LDA gives orthorhombic ordered InP0.5As0.5 in Pmn21, no. 31 a theoretical energy gap between occupied and unoccupied states of 0.062 eV.
rSCAN predicts that Mg substituting for In (Mg_In) (next to 3 As and 1 Sb) in trigonal AlIn2AsSb2 in P3m1, no. 156 (x_Mg = 12.5%) has a theoretical energy gap between occupied and unoccupied states of 0.000 eV.